Computed values

HSE06 on r2SCAN geometries run on amorphous oxide of In and Zn in the atomic ratio 2:1, In atom (bonded to 6 O; 2.94 Å from the defect) at interstitial H (charge +1; as a hydroxyl; nearest metals Zn at 2.4 Å, Zn at 2.5 Å, In at 2.6 Å, In at 2.7 Å and In at 2.9 Å) (remark: such values missed their lab check, which had only other elements; a learned potential made the glass) finished: ¹¹⁵In NQCC (C_Q) = -298 MHz
LAK on r2SCAN geometries run on amorphous InGaZnO_x (In/Ga/Zn molar ratio 4/2/3), In atom (bonded to 6 O; 3.52 Å from the defect) at interstitial H (charge -1; as a hydroxyl; nearest metals Zn at 2.4 Å, Ga at 2.5 Å, Zn at 3.0 Å, In at 3.2 Å and Ga at 3.3 Å) (remark: such values missed their lab check, which had only other elements; a learned potential made the glass; it may ionize in a larger cell; metals trap two of the electrons, and in HSE06 such forms are almost never as stable as charge +1; includes a lasting rearrangement of the glass) finished: ¹¹⁵In NQCC (C_Q) = -340 MHz
r2SCAN run on amorphous InGaZnO_x (In/Ga/Zn molar ratio 3/1/1), In atom (bonded to 5 O; 3.63 Å from the defect) at an O vacancy (charge +2; the missing O was bonded to 3 In; nearest metals In at 2.2 Å, In at 2.2 Å, In at 2.7 Å, In at 3.4 Å and In at 3.6 Å) (remark: such values missed their lab check, which had only other elements; a learned potential made the glass; includes a lasting rearrangement of the glass) finished: ¹¹⁵In NQCC (C_Q) = 293 MHz, EFG tensor asymmetry = 0.36
r2SCAN run on amorphous In-Ga oxide (In:Ga = 2:1), In atom (with a share of the trapped electrons; neighbours O at 2.05, 2.09, 2.15 and 2.23 Å; nearest metal In at 2.91 Å; 2.16 Å from the defect) at an O vacancy holding one H (charge -1; as H on metal; the missing O was bonded to 3 In and 1 Ga; nearest metals In at 1.7 Å, Ga at 2.2 Å, In at 2.2 Å, Ga at 2.5 Å and Ga at 3.5 Å) (remark: such values missed their lab check, which had only other elements; a learned potential made the glass; metals trap two of the electrons, and in HSE06 such forms are almost never as stable as charge +1; the sign means little, as η is near 1) finished: ¹¹⁵In NQCC (C_Q) = 139 MHz, EFG tensor asymmetry = 0.87
LAK on r2SCAN geometries run on amorphous InGaZnO_x (In/Ga/Zn molar ratio 10/1/1), In atom (neighbours O at 2.00, 2.10, 2.12 and 2.21 Å; H at 1.96 Å; nearest metal In at 3.05 Å; 1.96 Å from the defect) at an O vacancy holding one H (charge +1; as H on metal; the missing O was bonded to 4 In; nearest metals In at 2.2 Å, In at 2.2 Å, In at 2.3 Å, In at 2.3 Å and In at 3.4 Å) (remark: such values missed their lab check, which had only other elements; a learned potential made the glass) finished: ¹¹⁵In NQCC (C_Q) = 213 MHz, EFG tensor asymmetry = 0.69
r2SCAN with semicore states run on amorphous phase of InGaZnO4 (270 K/ps quench), In atom (bonded to 6 O at 2.11 to 2.27 Å), defect-free, quenched sample 1 (remark: such values missed their lab check, which had only other elements; a learned potential made the glass) finished: ¹¹⁵In NQCC (C_Q) = 302 MHz
r2SCAN run on amorphous form of In2O3, In atom (bonded to 5 O and 1 H; to 6 O without the defect; 1.96 Å from the defect) at an O vacancy holding two H (charge +2; as one H on metal and a hydroxyl; the missing O was bonded to 4 In; nearest metals In at 2.0 Å, In at 2.1 Å, In at 2.7 Å, In at 2.8 Å and In at 3.8 Å) (remark: such values missed their lab check, which had only other elements; a learned potential made the glass) finished: ¹¹⁵In NQCC (C_Q) = -213 MHz, EFG tensor asymmetry = 0.86
r2SCAN run on amorphous In-Ga-Zn oxide (In:Ga:Zn = 2:2:1), In atom (with a share of the trapped electrons; neighbours O at 2.30, 2.31, 2.53 and 2.61 Å; nearest metal In at 2.99 Å; 3.05 Å from the defect) at interstitial H (charge -1; as a hydroxyl; nearest metals Ga at 2.4 Å, In at 2.4 Å, Zn at 2.5 Å, Zn at 2.7 Å and In at 3.1 Å) (remark: such values missed their lab check, which had only other elements; a learned potential made the glass; metals trap two of the electrons, and in HSE06 such forms are almost never as stable as charge +1; includes a lasting rearrangement of the glass) finished: ¹¹⁵In NQCC (C_Q) = 172 MHz, EFG tensor asymmetry = 0.55
HSE06 on r2SCAN geometries run on amorphous InGaZnO_x (In/Ga/Zn molar ratio 5/1/3), In atom (bonded to 6 O; 3.19 Å from the defect) at an O vacancy holding one H (charge +1; as H on metal; the missing O was bonded to 2 In and 1 Zn; nearest metals In at 2.1 Å, In at 2.1 Å, Zn at 2.2 Å, In at 3.2 Å and Zn at 3.2 Å) (remark: such values missed their lab check, which had only other elements; a learned potential made the glass; the sign means little, as η is near 1) finished: ¹¹⁵In NQCC (C_Q) = -80 MHz
HSE06 on r2SCAN geometries run on amorphous InGaZnO_x (In/Ga/Zn molar ratio 4/1/1), In atom (bonded to 6 O; 2.60 Å from the defect) at an O vacancy holding one H (charge +1; as H on metal; the missing O was bonded to 4 In; nearest metals In at 2.0 Å, In at 2.3 Å, In at 2.6 Å, In at 2.6 Å and In at 3.5 Å) (remark: such values missed their lab check, which had only other elements; a learned potential made the glass) finished: ¹¹⁵In NQCC (C_Q) = 294 MHz
HSE06 on r2SCAN geometries run on amorphous oxide of In and Ga in the atomic ratio 3:1, In atom (bonded to 6 O at 2.07 to 2.35 Å), defect-free, quenched sample 1 (remark: such values missed their lab check, which had only other elements; a learned potential made the glass) finished: ¹¹⁵In NQCC (C_Q) = 243 MHz
r2SCAN run on amorphous In-Ga-Zn oxide (In:Ga:Zn = 3:1:2), In atom (bonded to 6 O at 2.04 to 2.63 Å), defect-free, quenched sample 4 (remark: such values missed their lab check, which had only other elements; a learned potential made the glass; the sign means little, as η is near 1) finished: ¹¹⁵In NQCC (C_Q) = -151 MHz, EFG tensor asymmetry = 1
r2SCAN run on amorphous oxide of In and Ga in the atomic ratio 1:1, In atom (bonded to 5 O; to 6 O without the defect; 2.52 Å from the defect) at an O vacancy (charge +2; the missing O was bonded to 2 In and 1 Ga; nearest metals Ga at 2.5 Å, In at 2.5 Å, In at 2.6 Å, Ga at 2.7 Å and In at 3.4 Å) (remark: such values missed their lab check, which had only other elements; a learned potential made the glass) finished: ¹¹⁵In NQCC (C_Q) = 234 MHz, EFG tensor asymmetry = 0.86
r2SCAN run on amorphous oxide of In and Zn in the atomic ratio 1:1, In atom (bonded to 6 O; 2.74 Å from the defect) at an O vacancy holding two H (charge +2; as one H on metal and a hydroxyl; the missing O was bonded to 4 In; nearest metals In at 2.0 Å, In at 2.1 Å, In at 2.4 Å, In at 2.6 Å and In at 3.5 Å) (remark: such values missed their lab check, which had only other elements; a learned potential made the glass) finished: ¹¹⁵In NQCC (C_Q) = -249 MHz, EFG tensor asymmetry = 0.69
HSE06 on r2SCAN geometries run on amorphous InGaZnO_x (In/Ga/Zn molar ratio 3/2/1), In atom (bonded to 6 O at 2.08 to 2.42 Å), defect-free, quenched sample 1 (remark: such values missed their lab check, which had only other elements; a learned potential made the glass) finished: ¹¹⁵In NQCC (C_Q) = -176 MHz
LAK on r2SCAN geometries run on amorphous oxide of In and Zn in the atomic ratio 5:1, In atom (neighbours O at 2.09, 2.13, 2.18, 2.18 and 2.18 Å; H at 1.87 Å; nearest metal In at 3.13 Å; 1.87 Å from the defect) at an O vacancy holding one H (charge -1; as H on metal; the missing O was bonded to 3 In; nearest metals In at 1.9 Å, In at 2.0 Å, In at 2.4 Å, In at 2.7 Å and Zn at 4.0 Å) (remark: such values missed their lab check, which had only other elements; a learned potential made the glass; the structure isn't a minimum in HSE06; it may ionize in a larger cell; metals trap two of the electrons, and in HSE06 such forms are almost never as stable as charge +1) finished: ¹¹⁵In NQCC (C_Q) = 152 MHz, EFG tensor asymmetry = 0.77